Relaxed structures from a DFT study of the reaction AsH3(g) + Cl* → AsH2* + HCl(g) (exchange with a surface group; the molecule's H atom bonds to the surface group's Cl atom, and the rest of the molecule stays on the surface) at a surface Al atom on otherwise clean AlSb(110)

They can include metastable forms and reference structures, such as a clean host or a free molecule. Learned potentials proposed many of the starting structures, and made any amorphous part.

A slab (Al30ClH13Sb30), relaxed in r2SCAN+rVV10 with the first 24 atoms held:
74
Lattice="13.0637 0 0 0 12.3166 0 0 0 27.5" pbc="T T F"
H 2.177 3.626 6
H 6.532 3.626 6
H 10.886 3.626 6
H 2.177 9.784 6
H 6.532 9.784 6
H 10.886 9.784 6
H 0 0.912 6.114
H 4.355 0.912 6.114
H 8.709 0.912 6.114
H 0 7.071 6.114
H 4.355 7.071 6.114
H 8.709 7.071 6.114
Al 0 0 7.404
Al 4.355 0 7.404
Al 8.709 0 7.404
Sb 2.177 4.619 7.404
Sb 6.532 4.619 7.404
Sb 10.886 4.619 7.404
Al 0 6.158 7.404
Al 4.355 6.158 7.404
Al 8.709 6.158 7.404
Sb 2.177 10.777 7.404
Sb 6.532 10.777 7.404
Sb 10.886 10.777 7.404
Al 2.179 2.993 9.529
Al 6.529 3.004 9.548
Al 10.889 2.998 9.546
Al 6.532 9.16 9.548
Al 10.881 9.158 9.545
Sb 0.002 1.457 9.611
Sb 4.356 1.458 9.611
Sb 8.707 1.471 9.598
Sb 0.002 7.63 9.601
Sb 4.358 7.618 9.613
Sb 8.707 7.618 9.609
Al 2.185 9.161 9.551
Sb 2.186 4.54 11.71
Al 13.055 6.07 11.739
Sb 10.874 10.684 11.748
Al 8.708 12.248 11.749
Sb 6.534 4.518 11.756
Sb 10.881 4.523 11.754
Al 4.373 6.081 11.775
Al 8.703 6.075 11.765
Sb 2.183 10.665 11.773
Sb 6.544 10.677 11.756
Al 0.001 12.214 11.756
Al 4.362 12.217 11.758
Sb 4.392 1.47 13.93
Sb 8.704 1.506 13.914
Sb 13.052 1.477 13.922
Al 2.195 2.956 13.861
Sb 8.695 7.633 13.943
Sb 13.054 7.682 13.881
Al 10.884 3.046 14.007
Al 6.537 3.082 14.033
Sb 4.371 7.594 13.952
Al 2.224 9.18 14.034
Al 6.508 9.193 14.011
Al 10.857 9.206 14
Al 8.662 5.601 15.631
Al 12.871 5.705 15.577
Al 0.016 11.748 15.577
Al 4.365 11.742 15.596
Al 8.704 11.78 15.572
Sb 2.222 4.656 15.94
Al 4.568 6.081 16.145
Sb 10.883 10.502 16.345
Sb 6.528 4.302 16.396
Sb 10.84 4.303 16.396
Sb 2.181 10.477 16.38
Sb 6.55 10.48 16.366
H 2.014 3.586 17.246
Cl 4.38 7.29 17.89

A slab (Al30AsClH16Sb30), relaxed in r2SCAN+rVV10 with the first 24 atoms held:
78
Lattice="13.0637 0 0 0 12.3166 0 0 0 27.5" pbc="T T F"
H 2.177 3.626 6
H 6.532 3.626 6
H 10.886 3.626 6
H 2.177 9.784 6
H 6.532 9.784 6
H 10.886 9.784 6
H 0 0.912 6.114
H 4.355 0.912 6.114
H 8.709 0.912 6.114
H 0 7.071 6.114
H 4.355 7.071 6.114
H 8.709 7.071 6.114
Al 0 0 7.404
Al 4.355 0 7.404
Al 8.709 0 7.404
Sb 2.177 4.619 7.404
Sb 6.532 4.619 7.404
Sb 10.886 4.619 7.404
Al 0 6.158 7.404
Al 4.355 6.158 7.404
Al 8.709 6.158 7.404
Sb 2.177 10.777 7.404
Sb 6.532 10.777 7.404
Sb 10.886 10.777 7.404
Al 2.181 2.992 9.527
Al 2.181 9.159 9.55
Al 6.532 9.156 9.545
Al 10.884 9.155 9.543
Sb 0.001 1.461 9.608
Sb 4.36 1.46 9.608
Sb 8.709 1.468 9.602
Al 6.533 3.006 9.552
Al 10.886 3.004 9.551
Sb 0.003 7.623 9.607
Sb 4.356 7.617 9.615
Sb 8.708 7.619 9.609
Sb 2.187 4.54 11.707
Sb 10.873 10.677 11.749
Al 4.368 12.211 11.748
Al 13.059 12.21 11.744
Sb 6.539 4.526 11.759
Sb 10.881 4.53 11.757
Al 4.373 6.084 11.781
Al 8.708 6.083 11.771
Al 13.059 6.071 11.754
Sb 2.182 10.668 11.769
Sb 6.545 10.669 11.756
Al 8.704 12.241 11.752
Al 2.186 2.94 13.84
Sb 4.399 1.48 13.907
Sb 8.7 1.505 13.913
Sb 13.033 1.487 13.899
Sb 0.002 7.646 13.906
Al 6.538 3.092 14.037
Al 10.869 3.06 14.013
Sb 4.366 7.604 13.962
Sb 8.707 7.63 13.958
Al 2.207 9.177 14.023
Al 6.516 9.183 14.01
Al 10.886 9.188 13.994
Al 0.01 11.775 15.558
Al 4.399 11.769 15.58
Al 8.702 11.784 15.573
Al 8.675 5.593 15.652
Al 12.892 5.862 15.849
Sb 2.208 4.618 15.907
Al 4.518 6.05 16.13
Sb 2.196 10.54 16.344
Sb 10.894 10.511 16.335
Sb 6.521 4.316 16.403
Sb 10.847 4.292 16.389
Sb 6.555 10.48 16.369
H 2.1 3.579 17.253
Cl 4.225 7.235 17.901
As 0.154 7.215 17.998
H 1.182 8.312 18
H 12.042 7.944 18.578
H 0.583 6.42 19.196

A slab (Al30AsClH16Sb30), relaxed in r2SCAN+rVV10 with the first 24 atoms held:
78
Lattice="13.0637 0 0 0 12.3166 0 0 0 27.5" pbc="T T F"
H 2.177 3.626 6
H 6.532 3.626 6
H 10.886 3.626 6
H 2.177 9.784 6
H 6.532 9.784 6
H 10.886 9.784 6
H 0 0.912 6.114
H 4.355 0.912 6.114
H 8.709 0.912 6.114
H 0 7.071 6.114
H 4.355 7.071 6.114
H 8.709 7.071 6.114
Al 0 0 7.404
Al 4.355 0 7.404
Al 8.709 0 7.404
Sb 2.177 4.619 7.404
Sb 6.532 4.619 7.404
Sb 10.886 4.619 7.404
Al 0 6.158 7.404
Al 4.355 6.158 7.404
Al 8.709 6.158 7.404
Sb 2.177 10.777 7.404
Sb 6.532 10.777 7.404
Sb 10.886 10.777 7.404
Al 2.177 2.991 9.529
Al 6.529 3.004 9.548
Al 6.535 9.158 9.545
Al 10.879 9.159 9.545
Sb 4.355 1.458 9.609
Sb 8.708 1.47 9.601
Sb 13.061 1.458 9.611
Al 10.887 3.004 9.553
Sb -0.001 7.63 9.602
Sb 4.357 7.619 9.614
Sb 8.709 7.615 9.611
Al 2.183 9.16 9.551
Sb 2.184 4.544 11.707
Al 13.056 6.076 11.746
Al 4.357 12.206 11.748
Sb 6.531 4.522 11.752
Sb 10.884 4.53 11.762
Al 4.373 6.083 11.776
Al 8.702 6.076 11.771
Sb 2.175 10.66 11.775
Sb 6.542 10.674 11.756
Sb 10.871 10.681 11.751
Al 8.706 12.246 11.752
Al 13.06 12.214 11.755
Sb 4.391 1.461 13.913
Sb 8.705 1.523 13.905
Sb 13.046 1.488 13.916
Al 2.197 2.954 13.852
Sb 13.049 7.679 13.899
Al 6.527 3.079 14.021
Al 10.885 3.066 14.021
Sb 4.374 7.59 13.962
Sb 8.692 7.6 13.951
Al 2.224 9.173 14.037
Al 6.527 9.179 14
Al 10.838 9.194 13.996
Al 12.857 5.698 15.6
Al 4.353 11.747 15.587
Al 0.031 11.761 15.568
Al 8.711 11.801 15.555
Sb 2.216 4.651 15.94
Al 8.646 5.765 15.886
Al 4.576 6.043 16.139
Sb 6.555 10.508 16.343
Sb 10.891 10.526 16.33
Sb 6.52 4.263 16.377
Sb 10.831 4.3 16.411
Sb 2.181 10.478 16.386
H 2.03 3.572 17.243
Cl 4.428 7.274 17.893
As 8.525 7.184 18.026
H 9.456 8.339 18.271
H 7.213 7.815 18.38
H 8.772 6.392 19.278

A slab (Al30AsClH16Sb30), relaxed in r2SCAN+rVV10 with the first 24 atoms held:
78
Lattice="13.0637 0 0 0 12.3166 0 0 0 27.5" pbc="T T F"
H 2.177 3.626 6
H 6.532 3.626 6
H 10.886 3.626 6
H 2.177 9.784 6
H 6.532 9.784 6
H 10.886 9.784 6
H 0 0.912 6.114
H 4.355 0.912 6.114
H 8.709 0.912 6.114
H 0 7.071 6.114
H 4.355 7.071 6.114
H 8.709 7.071 6.114
Al 0 0 7.404
Al 4.355 0 7.404
Al 8.709 0 7.404
Sb 2.177 4.619 7.404
Sb 6.532 4.619 7.404
Sb 10.886 4.619 7.404
Al 0 6.158 7.404
Al 4.355 6.158 7.404
Al 8.709 6.158 7.404
Sb 2.177 10.777 7.404
Sb 6.532 10.777 7.404
Sb 10.886 10.777 7.404
Al 2.182 2.991 9.528
Al 6.525 3.002 9.546
Al 10.889 2.994 9.543
Al 6.532 9.161 9.549
Al 10.88 9.159 9.545
Sb 0.004 1.457 9.612
Sb 4.356 1.454 9.612
Sb 8.705 1.472 9.599
Sb 0.002 7.63 9.6
Sb 4.358 7.619 9.614
Sb 8.708 7.618 9.608
Al 2.185 9.162 9.553
Sb 2.188 4.538 11.711
Al 13.055 6.065 11.735
Sb 10.874 10.69 11.746
Sb 6.533 4.52 11.752
Sb 10.883 4.516 11.752
Al 4.372 6.084 11.779
Al 8.708 6.068 11.758
Sb 2.182 10.667 11.774
Sb 6.545 10.678 11.757
Al 0.003 12.217 11.758
Al 4.362 12.215 11.759
Al 8.706 12.25 11.752
Sb 4.393 1.442 13.928
Sb 8.7 1.502 13.926
Sb 13.057 1.473 13.933
Al 2.209 2.944 13.855
Sb 8.698 7.63 13.928
Sb 13.055 7.689 13.866
Al 10.886 3.035 14.004
Al 6.52 3.069 14.017
Sb 4.367 7.608 13.954
Al 2.219 9.194 14.041
Al 6.516 9.193 14.008
Al 10.856 9.206 13.992
Al 8.675 5.608 15.62
Al 12.861 5.718 15.557
Al 0.025 11.738 15.586
Al 8.702 11.765 15.577
Al 4.371 11.895 15.823
Sb 2.213 4.668 15.921
Al 4.56 6.093 16.139
Sb 10.887 10.495 16.339
Sb 6.528 4.32 16.371
Sb 10.844 4.304 16.392
Sb 2.18 10.468 16.384
Sb 6.559 10.458 16.355
H 1.977 3.617 17.243
Cl 4.37 7.26 17.918
As 4.477 0.977 17.992
H 5.725 1.74 18.33
H 3.471 2.048 18.311
H 4.338 0.162 19.248
